Computed values

[rev-vdW-DF2] (10-10) β-Nb₂C surface, 10.9-Å-thick slab (remark: doubtful: it includes the strain energy of another functional's geometry): specific surface energy = 3.28 J m-2
[MACE-MPA-0 (machine-learned potential)] rhombohedral KAlC₂O₆ (No. 148): heat of formation = -2.11 eV atom⁻¹
[HSE06 hybrid DFT] rhombohedral Fe₈Si₇Ge (No. 146) (remark: doubtful: it includes the strain energy of another functional's geometry): mixing enthalpy with respect to P213 FeSi and P213 FeGe = 51.30 meV atom⁻¹
[r2SCAN meta-GGA] (001) monoclinic IrPTe surface (No. 14), 12.1-Å-thick slab: calculated direct band gap = 0.376 eV